DFT results

compound & symmetry & system & theory & remark & electron effective mass [m0] \\
\hline
trigonal SnCl$_{2}$O$_{3}$S$_{2}$ & P3$_{1}$21 & - & TM & - & 1.04 \\
tetragonal CSe$_{2}$ & P4$_{2}$/mnm & shear strain of +1.5% between the [110] and [001] directions & PBEsol+D3 & - & 0.83 \\
tetragonal KAlSe$_{2}$ & I4/mcm & +2.4% biaxial strain parallel to (001), zero out-of-plane strain & r2SCAN & - & 0.24 \\
monoclinic Ag$_{2}$CdSnSe$_{3}$Te & Cm & - & HSE06 & - & 0.09 \\
HfZr2S3Se3 & Cm & -0.8% biaxial strain in the (001) plane & r2SCAN+rVV10 & doubtful & 0.57 \\
orthorhombic TlPbI$_{3}$ & Cmcm & (001) biaxial strain, ε = +1.2% & PBEsol & - & 0.33 \\
MoWO6 & P4mm & -1.6% uniaxial strain along [110] & PBEsol & doubtful & 0.31 \\
monoclinic AuTlI$_{4}$ & C2/m & - & HSE06 & - & 0.37 \\
monoclinic Mg$_{3}$Cd$_{2}$HgTe$_{6}$ & Cm & ε_[100] = -1.5%, uniaxial & PBEsol & - & 0.10 \\
In2Ga2SSe3 & Pm & -1.2% biaxial strain in the (001) plane & EV93 & - & 0.23 \\
monoclinic Ga$_{2}$Al$_{8}$P$_{4}$Sb$_{5}$As & C2 & (001) biaxial strain, ε = -1% & PBEsol & - & 0.19 \\
monoclinic LuGa$_{3}$C$_{3}$ & Cc & - & AM05 & - & 0.56 \\